First-principles data

With r2SCAN, we obtain for an O atom (bonded to 2 In, 1 Ga and 1 Zn; to 2 In and 2 Ga without the defect; 2.80 Å from the defect) at an O vacancy holding one H (charge -1; as H on metal; the missing O was bonded to 1 In and 2 Ga; nearest metals Ga at 1.5 Å, Zn at 1.6 Å, Zn at 2.3 Å, Ga at 2.5 Å and Ga at 3.0 Å) in InGaZnO4 in the amorphous state (remark: such values missed their lab check; a learned potential made the glass; metals trap two of the electrons, and in HSE06 such forms are almost never as stable as charge +1) an oxygen-17 quadrupolar coupling C_Q of 3.75 MHz and an EFG tensor asymmetry of 0.67.

With HSE06 on r2SCAN geometries, we obtain for an O atom (neighbours Ga at 1.85 Å (which has 4 O), Ga at 1.90 Å (4 O), Zn at 2.19 Å (5 O), Ga at 2.26 Å (5 O); 3.11 Å from the defect) at an O vacancy holding one H (charge -1; as H on metal; the missing O was bonded to 1 Ga and 3 Zn; nearest metals Ga at 1.6 Å, Zn at 1.6 Å, Ga at 2.0 Å, Ga at 3.2 Å and Ga at 3.3 Å) in a-InGaZnO (In:Ga:Zn = 1:3:2) (remark: such values missed their lab check; a learned potential made the glass; it may ionize in a larger cell; metals trap two of the electrons, and in HSE06 such forms are almost never as stable as charge +1) an oxygen-17 quadrupolar coupling C_Q of 4.48 MHz and an EFG tensor asymmetry of 0.74.

Calculations on an O atom (bonded to 2 Ga and 1 Zn at 1.90 to 1.96 Å) in a-InGaZnO (In:Ga:Zn = 1:2:1) (defect-free, quenched sample 1) with HSE06 on r2SCAN geometries (remark: such values missed their lab check; a learned potential made the glass) yield an oxygen-17 quadrupolar coupling C_Q of -5.51 MHz.

With LAK on r2SCAN geometries, we obtain for an O atom (bonded to 1 In, 1 Ga and 2 Zn at 1.85 to 2.20 Å) in a-InGaZnO (In:Ga:Zn = 2:1:2) (defect-free, quenched sample 4) (remark: such values missed their lab check; a learned potential made the glass) an oxygen-17 quadrupolar coupling C_Q of -2.13 MHz.

Calculations on an O atom (bonded to 2 In, 1 Ga and 1 Zn; 3.03 Å from the defect) at an O vacancy (charge 0; the missing O was bonded to 2 In, 1 Ga and 1 Zn; nearest metals Ga at 1.7 Å, Zn at 1.7 Å, In at 2.5 Å, In at 3.0 Å and Ga at 3.5 Å) in a-InGaZnO (In:Ga:Zn = 5:1:3) with r2SCAN (remark: such values missed their lab check; a learned potential made the glass) yield an oxygen-17 quadrupolar coupling C_Q of 1.82 MHz and an EFG tensor asymmetry of 0.57.

With LAK on r2SCAN geometries, we obtain for an O atom (bonded to 1 Ga and 2 Zn at 1.81 to 1.93 Å) in a-InGaZnO (In:Ga:Zn = 1:1:2) (defect-free, quenched sample 5) (remark: such values missed their lab check; a learned potential made the glass) an oxygen-17 quadrupolar coupling C_Q of 3.34 MHz.

Calculations on an O atom (bonded to 1 Ga and 2 Zn; 2.71 Å from the defect) at an O vacancy (charge +2; the missing O was bonded to 2 Ga and 1 Zn; nearest metals Ga at 1.9 Å, Ga at 2.0 Å, Zn at 2.2 Å, Zn at 3.1 Å and Ga at 3.2 Å) in a-Ga-Zn-O (cation ratio Ga:Zn = 1:1) with LAK on r2SCAN geometries (remark: such values missed their lab check; a learned potential made the glass) yield an oxygen-17 quadrupolar coupling C_Q of 4.39 MHz.

With r2SCAN, we obtain for an O atom (bonded to 1 In and 3 Zn; 3.20 Å from the defect) at interstitial H (charge -1; as a hydroxyl; nearest metals Zn at 2.5 Å, Ga at 2.9 Å, In at 2.9 Å, Ga at 2.9 Å and In at 3.0 Å) in a-InGaZnO (In:Ga:Zn = 3:1:2) (remark: such values missed their lab check; a learned potential made the glass; it may ionize in a larger cell; metals trap two of the electrons, and in HSE06 such forms are almost never as stable as charge +1) an oxygen-17 quadrupolar coupling C_Q of 2.96 MHz and an EFG tensor asymmetry of 0.41.